Simulation summary

Q: What does r2SCAN+rVV10 give for Y₅Co₅Ga in Cmcm?
A: The theoretical density is 6.24 g/cc, the energy relative to competing phases is 52 meV/atom, the cohesive energy Ec is 4.71 eV per atom and the DOS at EF is 0.60 per eV per atom.

Task: estimate the r²SCAN result for KAuSe in Cmcm.
Answer: theoretical density 5.81 g/cc, energy relative to competing phases -20 meV/atom and cohesive energy Ec 3.12 eV per atom

Task: estimate the r²SCAN result for ordered Ba₀.₅Ca₀.₅Cd₂ in P6/mmm.
Answer: enthalpy of formation -0.4 eV per atom

Q: What does r²SCAN give for Hf₄GeN₃ in P6₃/mmc?
A: The calculated band-gap energy is 0.0 eV.

Task: estimate the HSE06 result for Sr₂La₂MgZr₃O₁₂ in P1.
Answer: calculated band-gap energy 5.3 eV

Q: What does r²SCAN give for the (1 1 1̄) surface plane of HfNb₅C₄ in C2/m?
A: The γ_surf is 2.6 J/m2.

Task: estimate the HSE06 result for ilmenite-type ZnSnO3 in R-3.
Answer: lattice thermal conductivity along the most conductive direction at 300 K from the Boltzmann transport equation with HSE06 7.25 W/(m·K)

Q: What does Boltzmann equation in r2SCAN+U give for Ca₂VO₃ in C2/m (temperature: 300)?
A: The average phonon linewidth-to-frequency ratio at 300 K from the Boltzmann transport equation with r2SCAN+U is 0.98 %.

Task: estimate the HSE06+D3 result for COS in R3m.
Answer: enthalpy of formation -0.5 eV per atom

Q: What does r2SCAN+U+rVV10 give for Ca₂Cu(PO₄)₂ in C2/m?
A: The magnetic moment is 0.0 μB per atom.

Q: What does r²SCAN give for BaMg2F6 in Pnma?
A: The enthalpy of formation is -3.9 eV per atom.

Task: estimate the r2SCAN, with independent particles result for MgTi₄Co₅ in P4/mmm.
Answer: Im(ñ) of the film at 193 nm 2.12, n_film(193 nm) 1.04 and thickness for OD 3 at 193 nm 53 nm

Q: What does r²SCAN give for Pd2Si in I4/mmm?
A: The elastic shear modulus is 45 GPa and the E is 124 GPa.

Task: estimate the r²SCAN result for the (1 0 1̄) surface plane of Sc₈RuAg₂ in C2/m.
Answer: electron work function 3.5 eV

Task: estimate the Boltzmann equation in r2SCAN+rVV10 result for Cd2Sn2Sb3P in C2.
Answer: coherence fraction κC/(κP + κC) at 300 K from r2SCAN BTE calculations 1.00 % and average frequency-normalised phonon broadening at 300 K from r2SCAN including dispersion interactions 1.6 %

Q: What does r²SCAN give for Zr₂NbGe₂ in P4/mbm?
A: The ⟨ε2^inter⟩ (λ = 800–2500 nm) is 31.0, the mean absorption cross section per unit volume of a small sphere in water at wavelengths from 700 to 1350 nm is 5.7 μm² per μm³ and the mean absorption cross section per unit volume of a small sphere in water at wavelengths from 400 to 700 nm is 13.1 μm² per μm³.

Task: estimate the HSEsol result for CuPt-ordered In₀.₅Ga₀.₅Sb.
Answer: magnetic moment 0.0 μB per atom

Task: estimate the B3LYP result for Zn₂HfO₄ in C2/m.
Answer: volume 13 A^3/atom

Task: estimate the r²SCAN result for the (114) surface of Mg2ZrCu in I4/mmm.
Answer: electron work function 3.8 eV

Q: What does r2SCAN, from the Fermi surface give for Ca₂Pd₃Al in R3̄m?
A: The mean free-carrier plasma frequency ωpl is 4.44 eV.

Q: What does r2SCAN, with independent particles give for Sr3CuZn2 in Pnma?
A: The Im(ñ) of the film at 365 nm is 1.75 and the n_film(365 nm) is 0.90.

Task: estimate the r2SCAN+U result for Ag₂CuFeO₄ in C2/m.
Answer: volume 12 A^3/atom

Q: What does Boltzmann transport at a constant relaxation time (r2SCAN's bands fitted to HSE06's, with spin-orbit coupling) give for K5AuI4 in I4/mmm (temperature: 600, bands: hse06, doping: 19)?
A: The n-type Seebeck coefficient S (10¹⁹ cm⁻³, 600 K, CRTA) is -387 μV/K, the conductivity mass of electrons (n = 10¹⁹ cm⁻³, T = 600 K) is 0.66 m_e, the Nv*K* (n-type, 10¹⁹ cm⁻³, 600 K) is 1.9, the maximum n-type power factor at 600 K (τ = 10 fs) is 15.3 μW/(cm K²), the (S²σ)_max for electron doping along the highest-PF axis (CRTA, τ = 10 fs, T = 600 K) is 23.0 μW/(cm K²) and the best-to-worst-axis S²σ ratio at 600 K, at the electron concentration that maximises the best-axis S²σ is 1000.

Task: estimate the r2SCAN+rVV10 result for α-CoI₂.
Answer: enthalpy of formation -0.2 eV per atom
Experimentally, it has a formation enthalpy of -88.7 kJ/mol (298 K).